formula, space group, case, theory, remark, result
gas-phase dissociative ionization e⁻ + SnCl3(OMe) → SnCl2(OMe) + Cl⁺ + 2 e⁻, -, -, PBE0-D3(BJ)//ωB97X-D3(BJ), not checked against measurements, thermochemical threshold at 0 K 16.48 eV
Ga vacancy with 2 added H near the amorphous HfO₂/amorphous InGa₃Zn₂O₈ interface, -, "depth in a-InGa₃Zn₂O₈ = 3.0 Å, relative to interface 1", r2SCAN, one site in one model; a metastable level in HSE06; the glass itself may hold the carrier; the passivant doesn't stay bonded at the defect; includes a wider rearrangement of the stack; an unsure charge correction; the same calculation in HSE06 missed its lab check, (+2/+1) charge transition level above the VBM of amorphous InGa₃Zn₂O₈ 1.31 eV; (+1/0) charge transition level above the VBM of amorphous InGa₃Zn₂O₈ 1.10 eV
rupture of the Ge–N bond of Ge(OH)₃-NHGe(OH)₃ (a molecular model of the oxidised surface of germanium nitride) by the HF₂⁻ anion in water, -, "3 additional explicit water molecules, 1 M etchant, associative mechanism", ωB97M-V/SMD//B3LYP-D4, this method missed its lab check, ΔE_el(separated reactants → product complex) -101.6 kJ/mol
bare Al(111) slab, -, "surface Al atom (bonded to 9 Al, and to Mo of the adsorbate; 0.1 Å below the adsorbate-free surface's top heavy atom) beside the adsorbed product of the step MoO2Cl2 → MoO2Cl* + Cl*, surface coverage 0.91 nm⁻²", RPBE ΔSCF on r2SCAN+rVV10 geometries, "its lab check passed, but had no case like this; not fully relaxed in its magnetic state; the product may have lower forms", "Al 2p3/2 binding energy (referenced to the Fermi level, calibrated to one measured line) 72.37 eV; Al 2p3/2 binding energy shift relative to the substrate peak -0.27 eV"
Si₀.₅Ge₀.₅(100)-(2×1) with one F per dimer atom, -, "etch step (*Si)2(*SiF)GeF + HF(g) → (*Si)2GeF2 + *SiHF (HF breaking the Ge-Si dimer bond), Ge site, starting bonds (Å): F 1.74, Si 2.40, Si 2.41, Si 2.46, cell 1.22 nm²", ωB97M-V//r2SCAN+rVV10, r2SCAN+rVV10 missed its lab check on barriers; one random arrangement of the alloy, "E_a from the adsorbed state 1.72 eV; transition state energy with respect to the separated reactants 1.29 eV; reverse activation barrier, E_a,rev 2.18 eV"
the reaction SiCH3* → CH3* + Si* on Ru/Si-terminated CsCl-type RuSi(110), -, -, rev-vdW-DF2, -, "carbon-silicon distance in the activated complex (bond being broken) 2.91 Å; imaginary frequency of the transition state (magnitude, rigid slab) 40 cm-1; q_Bader(ads) at the TS 0.16 e; change in forward activation energy on including zero-point energy -0.03 eV"
Si vacancy near the interface of SiO2 on 4H-SiC(11-20), -, "site coordinated to 4 C in the 4H-SiC layer, at a distance of 3.8 Å from interface 2", HISS, one site in one model; a metastable level in HSE06; the defect moves or rebonds away from this site; the same calculation in HSE06 missed its lab check, "ε(+1/-1) − E_VBM, 4H-SiC 2.18 eV"
surface decomposition of CH₃CHNCH₃* to CH₃CNCH₃* + H* on the Al termination of θ-CuAl₂(001), -, -, harmonic transition-state theory on rev-vdW-DF2, this method missed its lab check on barriers, "decadic logarithm of the forward rate coefficient in s⁻¹ at 200 °C 2.8; decadic logarithm of the forward rate coefficient in s⁻¹ at 300 °C 4.7; decadic logarithm of the forward rate coefficient in s⁻¹ at 400 °C 6.0; lg(k_rev/s⁻¹) at 300 °C, site-normalised, unit coverages 9.5; log₁₀ of the surface reaction probability per collision from the gas phase at 300 °C 0.0"
reaction RuBr(CO)₂(g) + e⁻ → Ru(CO)₂⁺(g) + Br(g) + 2e⁻, -, -, B2GP-PLYP-D3(BJ)//ωB97X-D3(BJ), not checked against measurements, thermochemical threshold at 0 K 11.06 eV
amorphous SiO₂ with 4.1 OH/nm², -, "reaction O-H* + AlMe2(OiPr) → O-AlMe(OiPr)* + CH4 (AlMe2(OiPr) = isopropoxodimethylaluminium) at a full inhibitor layer of acetic acid (bound by AcOH + OH* → C2H3O2* + H2O; 3.4 per nm²), 1.45 nm² supercell", rev-vdW-DF2//r2SCAN+rVV10, not checked against measurements; one patch of a glass that a learned potential made; the separated products may be too high; the slab has a lower form, "ΔE, separated reactants → separated products -2.21 eV"
amorphous Al₂O₃ with 7.2 OH/nm², -, "tetrakis(dimethylamido)hafnium adsorbed on a full inhibitor layer of acetylacetone (enol) (bound by Hacac + OH* → C5H7O2* + H2O; 3.6 per nm²), 1.11 nm² surface unit cell, gas-phase pressure of 10 Pa", transition-state theory on HSE06-D3(BJ)//r2SCAN+rVV10, not checked against measurements; one patch of a glass that a learned potential made; the slab has a lower form; with estimated vibrations, "base-10 logarithm of the equilibrium fractional coverage of the intact adsorbate at 250 °C, without reactions -12.2"
gaseous Hf(NEt2)(OMe)3, -, -, PBE0-D3(BJ), -, dipole moment μ 0.28 D; E_HOMO -5.85 eV; computed frontier orbital energy gap 5.61 eV; ZPE 687.7 kJ/mol; S°(298 K) 627 J/(mol K); ω of the strongest IR band (harmonic) 1225 cm-1
Sn substituting for Ti in amorphous TiSi, -, unweighted average over sites, PBEsol on r2SCAN geometries, not checked against measurements; a learned potential made the glass; other atoms move most in some hops; some hops end in hardly any well; sites were chosen for an easy hop of the host's atom, ΔE‡ for the hop into a neighboring Ti vacancy 0.34 eV
amorphous In-Zn oxide (In:Zn = 1:5), -, "O atom (bonded to 3 In and 1 Zn at 2.14 to 2.26 Å), defect-free, quenched sample 2", r2SCAN with semicore states, such values missed their lab check; a learned potential made the glass, C_Q(¹⁷O) 3.29 MHz
"Si(SiH₃)(OH)₂-H + F⁻ (aqueous Si-H cleavage, Si cluster model)", -, "3 additional explicit water molecules, 1 M etchant, associative mechanism", LC-ωPBE-D3(BJ)/SMD//B3LYP-D4, this method missed its lab check, "ΔG of the reactant complex vs. separated reactants (25 °C) 20.0 kJ/mol; relative Gibbs energy of TS1 (Si-F formation, 25 °C, separated reactants taken as zero) 41.1 kJ/mol; G(first intermediate, adduct) − G(separated reactants) at 25 °C 33.2 kJ/mol; Gibbs free energy change ΔG on going from the separated reactants to the second TS (Si–H scission) at 25 °C 76.5 kJ/mol; ΔG of the second intermediate vs. separated reactants (bond broken, new group bound to the center, 25 °C) 72.8 kJ/mol; TS3 free energy referenced to the free reactants (H transfer, 25 °C) 80.4 kJ/mol"
substitutional Cu at a site 4.6 Å below the Ru(101̄0) surface, -, -, rev-vdW-DF2, -, Cu height above the topmost atoms of the clean surface -4.61 Å; Cu off-centering distance 0.02 Å; distance between Cu and the closest Ru atom 2.65 Å; atoms-in-molecules (AIM) charge of copper 0.06 e; largest atomic displacement in the host lattice 0.04 Å
amorphous In-Ga-Zn-O (In:Ga:Zn = 2:3:1), -, "O atom (bonded to 3 Ga; 2.89 Å from the defect) at interstitial H (charge +1; as a hydroxyl; nearest metals Ga at 2.4 Å, Ga at 2.7 Å, In at 2.7 Å, Zn at 2.8 Å and Ga at 2.9 Å)", r2SCAN, such values missed their lab check; a learned potential made the glass, C_Q(¹⁷O) 4.80 MHz; EFG tensor asymmetry 0.33
the reaction Al(CH3)2Cl* → Al(CH3)Cl* + CH3* on Al/Co-terminated CoAl(110), -, -, r2SCAN+rVV10//rev-vdW-DF2, the same calculation in rev-vdW-DF2 missed its lab check; it probably has a faster way to split; the slab's lower magnetic state isn't used, "E_TS − E_IS, with the adsorbed reactant as initial state 0.09 eV; apparent activation barrier, referenced to the gas-phase reactant -1.63 eV"
F_i in a-In-Ga-O (In:Ga = 1:1), -, "mean over 3 sites with 1 In + 1 Ga around the defect's anion, Fermi level at the conduction band minimum, against ½F2", HSE06, a learned potential made the glass; not checked against measurements, formation energy in charge state -1 -3.05 eV
amorphous InGaZnO4 (cooled at 270 K/ps), -, "Ga atom (bonded to 5 O; 3.86 Å from the defect) at an O vacancy (charge 0; the missing O was bonded to 2 In and 2 Zn; nearest metals Zn at 1.7 Å, In at 1.9 Å, In at 2.1 Å, Zn at 2.6 Å and Zn at 3.2 Å)", HSE06 on r2SCAN geometries, such values missed their lab check; a learned potential made the glass, ⁷¹Ga quadrupole coupling constant (C_Q) -8.5 MHz
ordered Hf₀.₅Zr₀.₅O₂, "Pc, no. 7", "V_O-Al_Zr pair, ordered alloy, lowest-energy configuration for each charge state", HSE06, not checked against measurements, "formation energy relative to the unstrained crystal at -1.5% hydrostatic volume strain, charge +1, Fermi energy at the valence band edge -19 meV; formation energy relative to the unstrained crystal at +1.5% hydrostatic volume strain, charge +1, Fermi energy at the valence band edge -14 meV; formation energy at -2% (001) biaxial strain relative to the unstrained crystal, charge state +1, Fermi level at the valence band maximum -149 meV; formation energy at +2% (001) biaxial strain relative to the unstrained crystal, charge state +1, Fermi level at the valence band maximum -87 meV; ΔE_f (q = +1, E_F = E_VBM) at -1% strain under uniaxial stress along [100] 11 meV; ΔE_f (q = +1, E_F = E_VBM) at +1% strain under uniaxial stress along [100] -37 meV"
"polar orthorhombic (Pca21) Hf0.5Zr0.5O2 with Gd on 6.25% of the cation sites, Ga on 6.25% of the cation sites and compensating vacancies on 3.12% of the O sites", -, "stress-free, one quasi-random Hf14Zr14Gd2Ga2O62 cell, uniform polarization reversal with oxygen crossing the cation planes, through Pbcm", r2SCAN, the same calculation in r2SCAN+rVV10 missed its lab check; includes an atom's hop to another site; real films switch at far lower fields, "intrinsic coercive field from the maximum slope of the switching path, forward 21.5 MV/cm; intrinsic switching field from the maximum slope of the energy path, backward 16.2 MV/cm"
the aqueous cleavage of the Si-N bond of SiH3-NHSiH3 (a cluster model of hydrogen-rich nitride or polysilazane) by F⁻, -, "3 further explicit waters, etchant at 1 mol/L, associative path", PBE0-D3(BJ)/SMD//B3LYP-D4, "this method missed its lab check; the change with temperature is unreliable; rough, as its top isn't a saddle; ωB97M-V's Si-N barriers are far below those from measured etch rates", base-10 logarithm of the per-bond Eyring rate in s⁻¹ at 80 °C and an etchant concentration of 1 mol L⁻¹ 0.3
amorphous In-Ga-Zn oxide (In:Ga:Zn = 4:2:3), -, "Ga atom (bonded to 4 O; to 5 O without the defect; 2.82 Å from the defect) at an O vacancy holding one H (charge -1; as H on metal; the missing O was bonded to 3 In; nearest metals In at 1.7 Å, In at 2.1 Å, In at 2.3 Å, Ga at 3.0 Å and Zn at 3.1 Å)", r2SCAN, "not checked against measurements; a learned potential made the glass; it may ionize in a larger cell; metals trap two of the electrons, and in HSE06 such forms are almost never as stable as charge +1; without the cell's charged background, about 0.2 eV higher per unit of positive charge; with the core hole its sign may differ", initial-state gallium 1s core-electron binding energy minus its mean value in the film without defects -0.08 eV; defect-induced initial-state shift in the Ga 1s binding energy of the same atom -0.10 eV